Simulation summary

| Compound | Space group | System | Method | Remark | Result |
|---|---|---|---|---|---|
| a-Ga-Zn-O (cation ratio Ga:Zn = 5:1) | - | Ga atom (neighbours O at 1.92, 1.94, 1.96, 2.01 and 2.02 Å; nearest metal Ga at 3.00 Å; 3.81 Å from the defect) at an O vacancy (charge +1; the missing O was bonded to 2 Ga and 1 Zn; nearest metals Ga at 1.6 Å, Ga at 1.7 Å, Zn at 2.2 Å, Ga at 2.9 Å and Ga at 3.2 Å) | DFT-r2SCAN | a learned potential made the glass; this form is never the stable one in HSE06 | s-projected atomic spin population (PAW sphere) 0.004 electrons; p-electron spin moment of the atom within its PAW sphere 0.003 electrons; d spin density integrated over the atom's PAW sphere 0.001 electrons |
| gas-phase reaction Ru(chd)(CO)2 + C6H5OH → RuH(OC6H5)(chd)(CO)2 | - | second reactant: a molecular model of a phenolic hydroxyl; surface modeled: an oxidised carbon mask, or a resist; chd: 1,3-cyclohexadiene | ωB97X-D3(BJ) | - | change in entropy from reactants to products at 298 K and 1 bar -173.5 J/(mol K); ΔZPE of reaction -5.2 kJ/mol |
| a-In-Zn-O (cation ratio In:Zn = 1:5) | - | O atom (neighbours Zn at 2.02 Å (which has 5 O), Zn at 2.05 Å (5 O), In at 2.20 Å (6 O), In at 2.26 Å (5 O)), sample 2, generated by quenching, no defect introduced | HSE06 ΔSCF on r2SCAN geometries | not checked against measurements; a learned potential made the glass | XPS chemical shift ΔEb of the O 1s level relative to its mean in the defect-free film -0.22 eV |
| gas-phase reaction Si(CH3)3(OCH3) + cyclo[OSiH2OSiH2OSiH2] → Si(CH3)3(OSiH2OSiH2OSiH2OCH3) | - | second reactant: a molecular model of a siloxane ring of three Si; surface modeled: silica | transition-state theory with Eckart tunneling on ωB97M-V//ωB97X-D3(BJ) | not checked against measurements | log10 of the per-collision reaction probability at 100 °C in the high-pressure limit -20.2; log10 of the per-collision reaction probability at 200 °C in the high-pressure limit -17.4; log10 of the per-collision reaction probability at 300 °C in the high-pressure limit -15.6; log10 of the per-collision reaction probability at 400 °C in the high-pressure limit -14.2 |
| gallium arsenide | F-43m | periodically ordered alloy containing 1 Sb_As per 4 As lattice sites, cell formula Ga4As3Sb, SG P-43m, charge 0 | DFT-r2SCAN | - | mean a-axis lattice parameter in terms of the host cell 5.791 Å; volume difference from the pure host crystal per antimony atom 11.9 Å3 |
| Ta-substituted 2H-MoS2 (P63/mmc, 2% of Mo replaced, N_Ta = 3.7×10²⁰ cm⁻³) | - | bulk layered compound, periodic impurities in the neutral charge state, lattice vectors from r2SCAN+rVV10 before doping, SOC off | r2SCAN on r2SCAN+rVV10 geometries | the same calculation in HSE06 missed its lab check | optical (conductivity) effective mass of holes 0.804 mₑ; bare plasma frequency ωp 0.795 eV |
| the gas-phase ion-pair formation e⁻ + SiHClBrI → SiClBrI⁺ + H⁻ + e⁻ | - | - | CCSD(T)//ωB97X-D3(BJ) | not checked against measurements | thermochemical reaction threshold ΔE(0 K) 10.51 eV |
| As_Ni in NiAl(100) (Al-terminated, site depth 1.4 Å) | - | - | RPBE on rescaled rev-vdW-DF2 geometries | the same calculation in rev-vdW-DF2 missed its lab check on pure metals; metastable, as the impurity lies over 1 eV lower away from the site | solute segregation energy (zero at the corresponding site 4.3 Å deep, negative where this site is more stable) -0.34 eV |
| polar orthorhombic (Pca21) Hf0.5Zr0.5O2 with Gd on 6.25% of the cation sites, Sc on 6.25% of the cation sites and compensating vacancies on 3.12% of the O sites | - | stress-free, one quasi-random Hf14Zr14Gd2Sc2O62 cell | DFT-PBEsol | the polar phase is strongly distorted | mean strain-clamped static permittivity, electronic plus ionic 28.3; ε11^S (static, a = long axis) 22.4; low-frequency dielectric constant along [010], clamped cell 28.6; polar-axis (c) static dielectric constant, strain-clamped 33.7 |
| HZO | Pc | tungsten substituting for hafnium, μ_tot(q = 0) = 2 μB, μ_tot(q = -1) = 3 μB | r2SCAN + one-dimensional multiphonon theory with HSE06 coupling | from an extrapolated curve; such values missed their lab check badly, and real capture can be far faster | direct multiphonon electron capture cross-section at 300 K, charge state 0 1.9e-17 cm² |
| amorphous Si3N4 film surface with NH2 and NH site densities of 4.3 and 4.3 nm⁻², respectively | - | reaction N-[C3H7Cl2Si]* + HfCl4 → N-HfCl3* + [C3H7Cl2Si]Cl at a full inhibitor layer of trichloro(propyl)silane (bound by Si(nPr)Cl3 + H* → SiC3H7Cl2* + HCl; 2.6 per nm²), less one molecule per cell,, lateral cell area: 1.16 nm² | rev-vdW-DF2//r2SCAN+rVV10 | not checked against measurements; its edge-sharing tetrahedra may be unusually reactive; one patch of a glass that a learned potential made; the slab has a lower form | adsorbed-product state energy with respect to the isolated reactants -0.09 eV; overall reaction energy, separated reactants to separated products 0.56 eV |
| rock salt AlN with O on 12.5% of the anion sites and compensating vacancies on 4.17% of the cation sites | - | stress-free, Al46N42O6 cell | r2SCAN+rVV10 | - | V per cation 16.30 Å3 |
| Cl⁻ + MoCl2Br2⁺ ion-pair channel of gas-phase MoCl3Br2 under electron impact | - | - | PBE0-D3(BJ)//ωB97X-D3(BJ) | not checked against measurements | thermochemical reaction threshold ΔE(0 K) 6.92 eV |
| Lu3Ni7B2 | P63/mmc | r2SCAN-optimized geometry | LAK + Boltzmann transport with a constant mean free path | the same calculation in r2SCAN missed its lab check | 295 K Hall concentration (unsigned, from the mean Hall coefficient) 2.94 ×10²² cm⁻³; carrier Hall mobility normalised to a mean free path of 1 nm at 295 K 1.18 cm²/Vs |
| gas-phase reaction SnH3(OEt) → SnH4 + MeCHO | - | - | PBE0-D3(BJ) | not checked against measurements | single-step enthalpy barrier at 298 K 203.8 kJ/mol; molar entropy of activation for one step at 298 K and 1 bar -3 J/(mol K) |
| gas-phase reaction SiMeF3 → SiMeF2 + F | - | - | a collision-limit estimate on ωB97M-V//PBE0-D3(BJ) | not checked against measurements | upper-limit estimate of log10(k∞ / s⁻¹) at T = 200 °C -57.7; upper-limit estimate of log10(k∞ / s⁻¹) at T = 300 °C -44.5; upper-limit estimate of log10(k∞ / s⁻¹) at T = 400 °C -35.2 |